1. baddeleyite (zirconium dioxide), N(O)-La(Zr), charge state +3, total spin 1/2, O site with CN = 3 (avg. O–Zr 2.09 Å), point group ≈ C1: r2SCAN on HSE06 geometries integrated spin density summed over all La sites 0.00 electrons, integrated spin density summed over all N sites 0.64 electrons, integrated spin density summed over all O sites 0.33 electrons, integrated spin density summed over all Zr sites 0.02 electrons